Simulation summary

MgSn<sub>2</sub>Y in #139 by r2SCAN+D3(BJ)+SOC => computed bandgap 0.00 eV
TaO (tantalum(II) oxide) in #225 by HSE06 => computed bandgap 0.00 eV
α-lithium nitridoborate, at 10 GPa by DD-RSH-CAM => computed bandgap 5.90 eV
InMgBi in F-43m, at 3 GPa by WC => computed bandgap 0.00 eV
GeMg<sub>2</sub>O<sub>8</sub>SnZn<sub>2</sub> in #12 by r2SCANh => computed bandgap 3.77 eV
Br<sub>6</sub>KNaPb<sub>2</sub> in #146, +2.4% uniaxial strain along [1-100] by r2SCAN+rVV10 => computed bandgap 3.15 eV
Sc2TeSe3 in P1, -4.5% biaxial strain in the (010) plane by PBEsol => computed bandgap 0.00 eV
MgPd<sub>2</sub>Zn in #123 by HSE06 => computed bandgap 0.00 eV